Computed values

PtCu2 (P-3m1) (+1% biaxial strain in the (0001) plane) was studied in PET-MAD-S 1.6 (machine-learned potential), where its ΔE vs. the undeformed cell equals 2.572 meV/atom and its half-trace of the in-plane stress tensor (compression negative) equals 3.092 GPa.

NaLi3Ta2Nb2O12 (Cm) was studied in PBE0@PBE, where its calculated E_g^dir equals 6.271 eV.

Ge7Si (P3m1) (-1.5% uniaxial strain along [11-20]) was studied in PET-OMAD-S (machine-learned potential) (remark: without LO-TO splitting), where its top zone-centre optical mode equals 385 cm⁻¹.

Within DFT (PBE), In5AlP6 (Pm) (-0.5% biaxial strain in the (001) plane) is found to have a maximum distance from In to its first-shell neighbors of 2.609 Å and an out-of-plane strain ε_⊥ for the (001) orientation of 0.276 %.

Within SevenNet-l3i5 (machine-learned potential), GaScSi₂O₇ (C2, No. 5) is found to have a formation energy from the elements of -2.72 eV atom⁻¹.

LiMg₂Cd₃O₈ (R3m, No. 160) was studied in SevenNet-0 (machine-learned potential), where its volume per atom equals 13.2 A^3/atom.

cubic perovskite CsHgF₃ (+2% biaxial strain in (001), no Poisson relaxation) was studied in HSE06+D3(BJ), where its calculated E_g^dir equals 4.228 eV.

MoReS₃Se (P3m1, No. 156) was studied in DFT (PBE), where its net spin moment equals 0.08 Bohr magnetons per atom.

Sc3GaN4 (Pm-3m) (on the lattice of Sc3InN4) was studied in DFT (PBE), where its nearest-neighbor distance averaged over all atoms equals 2.282 Å and its ⟨d_NN⟩ (Ga site, 6-fold coordination) equals 2.282 Å.

In₂BNAs₂ (P3m1, No. 156) was studied in r2SCAN meta-GGA (remark: doubtful: it includes the strain energy of another functional's geometry), where its formation energy from the elements equals -0.03 eV atom⁻¹.

CrCo3Si4 (R3) was studied in DFT (PBEsol), where its a equals 6.267 Å, its c-axis length equals 7.729 Å, its volumetric mass density equals 6.464 g/cm3 and its nearest-neighbor distance averaged over all atoms equals 2.284 Å.

Within revPBE, ordered Hf₀.₅Zr₂.₅Ti₂Si₃ (Amm2, No. 38) is found to have a DOS within ~0.4 eV of E_F of 0.592 states/eV per atom.